First-principles data

| compound | space group | system | functional | remark | result | measured |
|---|---|---|---|---|---|---|
| Mg2HfGa5 | C2/m | Si substituting for Ga (next to 8 Ga and 4 Hf), 1 in 20 | BEEF-vdW | doubtful | DOS within ~0.4 eV of E<sub>F</sub> 0.371 states/eV per atom | - |
| SrIn2SnO6 | - | (11-20) film, about 11 Å thick (on the ordered crystal's own axes), with S for the outermost O | HSEsol | - | theoretical minimum direct band gap 2.660 eV | - |
| rhombohedral LiAgPbMnCl<sub>6</sub> | R3 | - | HSE | - | bulk modulus B<sub>0</sub> 26 GPa | - |
| fcc copper | - | - | r2SCAN+SOC | - | DOS within ~0.4 eV of E<sub>F</sub> 0.288 states/eV per atom | - |
| tetragonal ordered RuGe<sub>0.5</sub>Sn<sub>0.5</sub> | P4/mmm | neutral vacancy on the Sn sublattice (V<sub>Sn</sub>), 32-atom cell, chemical potentials of the pure elements | GGA-PBEsol | - | defect formation energy 1.1 eV | - |
| (11-20)-oriented rhombohedral MgCdHg<sub>2</sub>Te<sub>4</sub> surface | R3m | slab thickness = 6.9 Å | WC | doubtful: it includes the strain energy of another functional's geometry | surface energy γ 0.3 J/m^2 | - |
| (100)-oriented tetragonal Be<sub>2</sub>SnSiP<sub>4</sub> surface | I-4 | slab thickness = 5.2 Å | GGA-PBEsol | - | IP 4.9 eV | - |
| trigonal Ga<sub>3</sub>Se<sub>2</sub>S | P3m1 | As-for-Se substitution (As<sub>Se</sub>) (site 4 of 4), 1/12 substitution | r2SCAN+rVV10 | - | substitution energy 1.7 eV | - |
| tetragonal CoPd<sub>4</sub>Al<sub>5</sub> | P4/mmm | - | HSE | - | theoretical bandgap 0.0 eV | - |
| CaLaFe2O6 | Pmn21 | Sc substituting for La, 1 in 4 | GGA-PBEsol | doubtful | substitution energy 1.3 eV | - |
| (100)-oriented tetragonal CaAgCuSi<sub>2</sub> surface | I-4m2 | slab thickness = 6.2 Å | GGA-PBEsol | - | surface energy γ 1.3 J/m^2 | - |
| orthorhombic FeCoPBr | Pmm2 | - | rev-vdW-DF2 | - | a-axis length 3.604 angstrom; lattice parameter b 3.679 angstrom; cell length c 5.192 angstrom; density 5.443 g/cm³; mean nearest-neighbour distance 2.208 angstrom; average interlayer distance d 5.192 angstrom | - |
| tetragonal GdCo<sub>2</sub>Si<sub>2</sub> | I4/mmm | neutral N interstitial (N<sub>i</sub>), 40 atoms per supercell | r²SCAN | - | DOS within ~0.4 eV of E<sub>F</sub> 0.488 states/eV per atom; degree of spin polarisation around E<sub>F</sub> 8.54 %; total magnetic moment per cell 1.689 μ_B; largest local magnetic moment (spin contribution) 6.862 μ_B | - |
| monoclinic Ti<sub>2</sub>ZrMoTe<sub>8</sub> | P2/m | - | r2SCAN+rVV10 | not the ground state | cell volume per atom 28 Å³/atom | - |
| trigonal SrMgAg<sub>2</sub>Ga<sub>2</sub> | P-3m1 | - | r²SCAN | - | DOS within ~0.2 eV of E<sub>F</sub> 0.384 states/eV per atom | - |
| Fe5CoNi4 | P4/mmm | - | GGA-PBEsol | - | magnetic moment per atom 1.6 μB/atom | - |
| monoclinic Sc<sub>9</sub>Ni<sub>3</sub>PtAu<sub>5</sub> | Cm | far configuration | HSE | - | DOS within ~0.4 eV of E<sub>F</sub> 0.527 states/eV per atom | - |
| tetragonal AgCuHgSiS<sub>4</sub> | I-4 | Sb-for-S substitution (Sb<sub>S</sub>), 1/16 substitution | GGA-PBEsol | - | substitution energy 1.8 eV | - |
| (100)-oriented orthorhombic scandium(III) sulfide surface | Fddd | slab thickness = 3.7 Å | GAM | - | theoretical bandgap 2.0 eV | bulk Sc2S3 (Fddd): band gap 2.8 eV |
| monoclinic CsRbK<sub>4</sub>Br<sub>6</sub> | C2/m | - | LDA | - | formation energy from the elements -2.3 eV/atom | - |
| monoclinic Mn<sub>3</sub>Pd<sub>7</sub> | C2/m | - | GGA-PBEsol | not the ground state | formation energy from the elements -0.2 eV/atom | - |
| orthorhombic MnPdAu<sub>4</sub>Ni<sub>6</sub> | Pmm2 | - | r²SCAN | - | magnetic moment per atom 0.6 μB/atom | - |
| černýite (copper cadmium tin sulfide) | - | Pd-for-Cu substitution (Pd<sub>Cu</sub>), 1/8 substitution | r²SCAN | - | theoretical HOMO-LUMO gap 0.000 eV | - |
| monoclinic ZrTiSe<sub>3</sub>Te | Pm | - | TM | - | DOS within ~0.4 eV of E<sub>F</sub> 0.325 states/eV per atom | - |